[r2SCAN+rVV10] clean (2×2)-reconstructed GaAs(111)A surface, reaction AsH2C(CH3)3(g) → AsHC(CH3)3* + H* (dissociative adsorption; AsHC(CH3)3 goes to the Ga atom and H to the As atom) at two bonded surface atoms (bare Ga and bare As), A = 1.66 nm² per surface cell: length of the newly formed As-Ga bond in the product = 2.43 angstrom, length of the newly formed H-As bond in the product = 1.51 angstrom